First-principles data

AM05 predicts that BiI in F-43m (remark: doubtful: it includes the strain energy of another functional's geometry) has a total energy with respect to the C2/m structure (form 1) of 893.8 meV atom⁻¹.